Calculated properties

With r2SCAN, we obtain for a magnesium substitutional on aluminum in theta-alumina (Al site surrounded by 6 O atoms averaging 1.93 Å away, m_tot(q = 0) = 1 μB, m_tot(q = -1) = 0 μB) (remark: depends on the cell's size) a ΔQ (0/-1) of 0.31 amu^½ Å and a largest shift in atomic position between the relaxed 0 and -1 charge states of 0.02 Å.
Calculations on the reaction In-O + NH3 → In-NH2 + H-O of one molecule with one In-O bond in amorphous InGaZnO4 (at one 2.13 Å bond picked as typical, with the attacked In bonded to 5 O, and the leaving O to 1 Ga, 2 Zn and 1 In at angles of 110°, 114° and 116° to the bond) with r2SCAN+rVV10 (remark: this method missed its lab check on reaction energies; a learned potential made the glass; other bonds change too; the search is unsure in glasses with a metal) yield an energy of the product minus that of the free molecule plus the empty glass of 1.50 eV.
With HSE06, we obtain for the boron-fluorine pair (B_Si–F_O) in hafnon (hafnium silicate) (most favourable atomic arrangement for each defect charge) (remark: the supercell may bias an open shell's anisotropy; not checked against measurements) an ε(+1/0) − E_VBM at ΔV/V = -1.5% (hydrostatic) of 0.334 eV, an ε(+1/0) − E_VBM at ΔV/V = +1.5% (hydrostatic) of 0.419 eV, a (+1/0) charge transition level above the VBM at -2% biaxial strain in the (001) plane of 0.325 eV, a (+1/0) charge transition level above the VBM at +2% biaxial strain in the (001) plane of 0.406 eV, an ε(+1/0) − E_VBM for the lowest-energy orientation under [100] uniaxial stress at -1% strain of 0.377 eV and an ε(+1/0) − E_VBM for the lowest-energy orientation under [100] uniaxial stress at +1% strain of 0.400 eV.
Calculations on indium on the phosphorus site in cubic indium phosphide in F-43m (charge 0, spin 1, about C3v symmetry, nucleus: P with 4 In at 2.55 to 2.56 Å, 8.37 Å from the atom with the most spin, mean of 6 alike) with PBEsol on HSE06 geometries yield a ∫(ρ↑ − ρ↓) dV over the atom's Voronoi cell of 0.021 electrons.
Calculations on the band of the antisymmetric Hf-O stretch of O bonded to three Hf and Mo (mixed with the Hf-O stretch of O bonded to Hf and Mo; Mo-O stretch of O bonded to three Hf and Mo; one mode per cell) at the reacting site before the step O-MoO2Cl* + H2O → O-MoO2(OH)* + HCl (earlier: MoO2Cl2 binds at O-H and loses Cl as HCl) on hydroxylated (-111) surface of monoclinic HfO2 with 2.3 terminal OH/nm² and 2.3 bridging OH/nm² (simulation cell of 1.3 nm²) with PBEsol (remark: such values missed their lab check in r2SCAN+rVV10; less sure, as it couples to atoms that were held) yield a vibrational frequency in the harmonic approximation of 523 cm-1.
With PW6B95-D3(BJ)//ωB97X-D3(BJ), we obtain for the gas-phase formation of RhH2F4 and BH2F from RhHF5 and BH3 via ligand exchange (remark: not checked against measurements; a species has a lower, rearranged form; a species is a high-lying quartet, not what would really form) a 298 K reaction enthalpy of -220.8 kJ mol⁻¹.
Calculations on silica in P41212 (low-cristobalite structure, pulled along [110], all other stress components zero) with r2SCAN (remark: past the first instability in r2SCAN) yield a volumetric strain at a tensile strain of 14.7% of 20.6 %.
With HSE06 on r2SCAN geometries, we obtain for an In atom (bonded to 5 O; 3.46 Å from the defect) at interstitial H (charge -1; as H on metal; nearest metals Ga at 1.6 Å, Zn at 2.7 Å, Ga at 3.1 Å, Ga at 3.2 Å and Zn at 3.3 Å) in amorphous In-Ga-Zn-O (In:Ga:Zn = 1:4:1) (remark: such values missed their lab check, which had only other elements; a learned potential made the glass; usually not the lowest form at this charge) a C_Q (e²qQ/h) of ¹¹⁵In of -267 MHz.
Calculations on Al(C2H5)2Br on the Al-terminated (110) surface of D0₂₃ ZrAl3 with rev-vdW-DF2 (remark: this method missed its lab check on binding energies; some starts fell apart, so it may be short-lived) yield a harmonic-oscillator adsorption free energy at 10 Pa, 200 °C of -0.33 eV, a harmonic-oscillator adsorption free energy at 10 Pa, 300 °C of -0.05 eV and a harmonic-oscillator adsorption free energy at 10 Pa, 400 °C of 0.22 eV.
With ωB97M-V//r2SCAN+rVV10, we obtain for the reaction Ga* + 3 F* + 3 Hdmae(g) → Ga vacancy + Ga(dmae)3(g) + 3 HF(g) (dmae = 2-dimethylaminoethoxide) at a top Ga atom (originally bonded to 5 F) on fivefold site on the (01-12) surface of GaF3 (cell area 2.01 nm²) (remark: r2SCAN+rVV10 missed its lab check on which materials etch) a ΔE_rxn per atom removed (overall reaction) of 3.74 eV.
Calculations on an H atom (neighbours Ga at 1.57 Å (which has 3 O), Zn at 1.99 Å (3 O); nearest O at 2.54 and 2.56 Å) at an O vacancy holding two H (charge 0; as two H on metals; the missing O was bonded to 1 Ga and 3 Zn; nearest metals Ga at 1.7 Å, Zn at 2.2 Å, Zn at 2.4 Å, Zn at 2.5 Å and Zn at 3.3 Å) in amorphous Ga-Zn-O with Ga:Zn = 1:2 with r2SCAN (remark: such values missed their lab check, which had only other elements; a learned potential made the glass; includes a lasting rearrangement of the glass) yield a C_Q (e²qQ/h) of ²H of 0.075 MHz and a η_Q of 0.17.
Calculations on an ordered monolayer of the phosphonic acid C11H26NO3P (R-PO(OH)2 → RPO3H* + H*, R = 11-aminoundecyl, H* on a surface anion) on pristine GaN(10-10) (surface density 4.06 molecules per nm², 2 in each cell) with optB88-vdW on rev-vdW-DF2 geometries (remark: not checked against measurements; protons moved, so the layer isn't quite the equation's product) yield a monolayer formation energy per molecule from the uncoated substrate and the vapor (negative values favorable) of -5.80 eV.
Calculations on the carbon-fluorine pair (C_i–F_i) in 4H-silicon carbide (4H polytype, charge -2, Cs symmetry, local vibrational mode: the only one found about its light atoms, mainly a stretch of C-C) with PBEsol at r2SCAN's lattice (remark: further local modes may be missing) yield a vibrational frequency in the harmonic approximation of 1278 cm-1.
Calculations on the band of the Co-C stretch of CH bonded to two C and Co (one mode per cell) at the reacting site after the step CoCp(CO)2 → Co(C5H5)(CO)* + CO* on clean Mo(110) (simulation cell of 1.1 nm²) with r2SCAN+rVV10 (remark: not checked against measurements; the product may have lower forms) yield a per-cell infrared absorption intensity for light polarized normal to the surface of 0.4 km/mol.
Calculations on Si2H6* on NiSi2(111) (Si-terminated) with 9.5 Cl per nm² pre-adsorbed (A = 1.15 nm²) with rev-vdW-DF2 (remark: the surface itself rearranges) yield a max. Si-H bond length (adsorbate) of 1.50 Å and a d(Si–Si) in the adsorbate of 2.34 Å.
With HSE06 ΔSCF on r2SCAN+rVV10 geometries, we obtain for a C atom (in C6H18N3Ti; bonded to 3 H and N; one of 6 alike) of reacted Ti(NMe2)4 (split into C6H18FN3Ti (with F from the slab, with no bond to the surface) and C2H6N (on Si)) on Si(100)-(2×1) with the dangling bond of every dimer atom saturated by one F (at a coverage of 0.85/nm²) (remark: its lab check passed, but had no case like this; other products may be lower) a C 1s binding energy (referenced to the vacuum level of the adsorbate-free surface, calibrated to one measured line) of 291.47 eV.
Calculations on an additional H atom in a-Ru80P20 (in one cell, at the highest saddle of the easiest endless path, with nearby atoms Ru 1.74, Ru 1.76, Ru 1.83, Ru 2.10, Ru 2.21 Å away, without zero-point energy) with PBEsol on rescaled r2SCAN geometries (remark: the same calculation in r2SCAN missed its lab check on diffusion barriers; for H in metallic glasses such barriers are mostly above the measured ones; a learned potential made the glass) yield an activation energy Q_p for permeation from gaseous H2 on a per-atom basis of 0.49 eV and a diffusion energy barrier of 0.66 eV.
With rev-vdW-DF2, we obtain for the band of the antisymmetric deformation of CH3 bonded to C (mixed with the scissor of CH2 bonded to C and N; 2 modes per cell) at the reacting site after the step N-Hf(NH2)(NEtMe)2* + NH3 → N-Hf(NH2)2(NEtMe)* + HNEtMe (earlier: Hf(NEtMe)4 binds at N-H and loses NEtMe as HNEtMe, then NH3 replaces the grafted group's NEtMe with NH2, releasing HNEtMe) on β-Si3N4(0001) functionalized with NH2 at 6.0/nm² and NH at 6.0/nm² (simulation cell of 1.5 nm²) (remark: not checked against measurements; the product may have lower forms) a per-cell infrared absorption intensity for light polarized normal to the surface of 3.7 km/mol.
With r2SCAN+rVV10//rev-vdW-DF2, we obtain for the elementary step chd* → cyclo[CH2CHCHCHCHCH]* + H* on Rh(111) with coadsorbed Cl at 6.0 per nm² (1.01 nm² cell, chd: 1,3-cyclohexadiene) (remark: the same calculation in rev-vdW-DF2 missed its lab check on clean surfaces' barriers; the layer rearranges into a higher form than its reference, and a lower one may exist; any barrier to entering the layer is left out; the slab's lower magnetic state isn't used) a saddle-point energy with respect to the gaseous reactant of -1.32 eV.
Calculations on a self-supporting film (orientation (11-20), thickness 0.65 nm) of molybdenum phosphide in P-6m2 (4-atomic-layer slab, ordered H adsorption on the top side at a coverage of 5.6 × 10¹⁴ atoms/cm², conduction along [0001] at 300 K) with PBEsol on rescaled r2SCAN geometries (remark: not checked against measurements; functionals differ widely on its moments) yield a G_ball/W of 5.13 G₀/nm, a specific ballistic conductance G_b/A of 0.619 ×10¹⁵ S/m², a ballistic conductance per unit area normalised by its bulk value of 0.816, a conductivity relative to bulk at the same constant relaxation time of 0.422, a majority-spin fraction of the ballistic conductance of 49 % and a G_bal/G_bal,clean along the same crystal direction of 0.928.
Calculations on the reaction MoOCl4 → MoOCl3* + Cl* (dissociative adsorption) on clean Ta(110) (surface supercell of 1.23 nm²) with rev-vdW-DF2//r2SCAN+rVV10 (remark: not checked against measurements; other bonds change too) yield a reaction energy with the separated reactants as the zero of energy, to the product of -8.20 eV.
Calculations on an O atom (bonded to 2 Ga and 1 Zn; 3.17 Å from the defect) at interstitial H (charge -1; as a hydroxyl; nearest metals Zn at 2.2 Å, Ga at 2.6 Å, Ga at 2.7 Å, Ga at 2.8 Å and Ga at 2.9 Å) in amorphous Ga-Zn-O with Ga:Zn = 5:1 with LAK on r2SCAN geometries (remark: such values missed their lab check; a learned potential made the glass; metals trap two of the electrons; includes a lasting rearrangement of the glass) yield a nuclear quadrupole coupling constant C_Q of ¹⁷O of 5.64 MHz.
Calculations on the gas-phase reaction Ru(Me-amd)2(CO)2 → Ru(Me-amd)(CO)2 + Me-amd (Me-amd: N,N'-dimethylacetamidinate) with a collision-limit estimate on ωB97M-V//PBE0-D3(BJ) with Lindemann falloff (remark: not checked against measurements) yield a log10 of the upper limit to the rate constant in s⁻¹ at 300 °C in 100 Pa of N2 of -6.1.
Calculations on oxygen vacancy in amorphous indium–antimony oxide (In:Sb atomic ratio 5:1) (site mean) with HSE06 (relaxed in HSE06) (remark: a learned potential made the glass; not checked against measurements; the RPA puts such levels lower in energy; some of its traps are shallow in r2SCAN, and may ionise in a larger cell; leaves out sites that trap nothing; at some sites another trap is over 1 eV lower) yield a (0/2+) transition level below the conduction band of -0.34 eV, a (+2/0) charge transition level below the conduction band minimum, after any downhill hop in each charge state of -0.56 eV and an E_c − E_t(+2/0), both charges kept at one site of -0.19 eV.
Calculations on the etch step (*NH)2(*O)Si(OH) + H2O(g) + H2O(g) → (*NH)(*O)Si(OH)2 + *NH2 + H2O(g) (H2O breaking the Si-N back bond, with a second H2O as the proton's relay) on a-Si2N2O with coverages of 1.7 nm⁻² for NH2, 3.4 nm⁻² for OH and 3.4 nm⁻² for NH (at the silicon atom that originally has 1.62 and 1.66 Å Si-O bonds and 1.70 and 1.73 Å Si-N bonds, losing the 1.73 Å bond, 1.18 nm² per cell) with HSE06-D3(BJ)//r2SCAN+rVV10 (remark: r2SCAN+rVV10 missed its lab check on barriers; its edge-sharing tetrahedra may be unusually reactive; one patch of a glass that a learned potential made; one site of one small amorphous model; the surface is metastable, as it has a lower form) yield a reaction barrier measured from the adsorbed initial state of 1.50 eV, a TS energy relative to isolated reactants of 0.10 eV and a backward activation energy E_a,b (adsorbed products as reference) of 1.52 eV.
Calculations on Sb on Ga's site in zinc-blende GaP in F-43m (charge -1, spin 1/2, about C3v symmetry, nucleus: P with 3 Ga at 2.33 to 2.34 Å, 2.99 Å from the atom with the most spin) with DD-PBE0 on HSE06 geometries (remark: the isotropic part lacks core polarization) yield an A_iso(³¹P) of 544 MHz and a dipolar ³¹P hyperfine coupling T (A∥ = A_iso + 2T) of 28.2 MHz.
Calculations on O-vacancy defect near the interface of an amorphous La2O3 film on amorphous HfO2 (1.2 Å from interface 1 in a-La2O3, coordinated by 1 Hf and 3 La) with HSE06 (remark: one site in one model; the glass itself may hold the carrier; this method missed its lab check) yield a thermodynamic transition level ε(0/-1) relative to the valence band maximum of amorphous La2O3 of 4.33 eV, a (0/-1) charge transition level below the CBM of amorphous La2O3 of 0.40 eV, a thermodynamic transition level ε(0/-1) relative to the valence band maximum of amorphous HfO2 of 5.01 eV, a (0/-1) charge transition level below the CBM of amorphous HfO2 of 0.54 eV, a thermodynamic transition level ε(-1/-2) relative to the valence band maximum of amorphous La2O3 of 4.55 eV and a (-1/-2) charge transition level below the CBM of amorphous La2O3 of 0.17 eV.
Calculations on a C atom (in C3H9Si; bonded to 3 H and Si; one of 3 alike) of reacted SiMe3Cl (split into C3H9Si (on F) and Cl (on Al)) on AlN(0001) with 3/4 ML of F (1 ML = one per top-layer Al atom) (at a coverage of 1.00/nm²) with r2SCAN ΔSCF on r2SCAN+rVV10 geometries (remark: its lab check passed, but had no case like this; the slab has an unscreened polarization field; the slab's own field lowers the top's lines by roughly 0.55 eV against the substrate's; other products may be lower) yield a C 1s binding energy (referenced to the vacuum level of the adsorbate-free surface, calibrated to one measured line) of 289.32 eV.
With PBEsol ΔSCF on HSE06 geometries, we obtain for an O atom (bonded to 3 Hf at 2.03 to 2.29 Å; 2.4 Å from the defect's centre; 3.2 Å into the amorphous HfO2 from the SiO2/HfO2 interface nearest the channel's upper face) at an O vacancy (charge 0; 2.9 Å into the amorphous HfO2 from the SiO2/HfO2 interface nearest the channel's upper face) in a stack of Si(110)/SiO2/HfO2 stack (remark: atoms' shifts narrowly missed their lab check; one small model of the interface) an O 1s ΔBE, final-state part (with defect minus without, same atom) of -0.16 eV.
Calculations on the vapor-phase conversion of Mo(C6H6)(CO)2 into MoH(C6H6)Cl(CO)2 via HCl oxidative addition with r2SCAN-D4//ωB97X-D3(BJ) (remark: the same calculation in ωB97M-V missed its lab check on activation energies; part of the path wasn't followed, so the barrier may be higher) yield a singlet TS enthalpy at 298 K with respect to the isolated reactants of -74.6 kJ mol⁻¹.
With HSE06 on r2SCAN geometries, we obtain for a Zn atom (bonded to 4 O; 2.38 Å from the defect) at interstitial H (charge +1; as a hydroxyl; nearest metals Zn at 2.3 Å, Zn at 2.4 Å, Zn at 2.6 Å, Zn at 2.6 Å and Zn at 2.6 Å) in amorphous In-Zn oxide (In:Zn = 1:2) (remark: such values missed their lab check; a learned potential made the glass; the sign means little, as η is near 1) a C_Q (e²qQ/h) of ⁶⁷Zn of -15.7 MHz.
With r2SCAN on HSE06 geometries, we obtain for the fluorine-hafnium pair (F_O–Hf_Ge) in α-quartz germanium dioxide in P3121 (charge 0, spin 1/2, about C1 symmetry, nucleus: Ge with 3 O at 1.75 to 1.77 Å, with the most spin) (remark: this charge is never the stable one) a ∫(ρ↑ − ρ↓) dV over the atom's Voronoi cell of 0.451 electrons.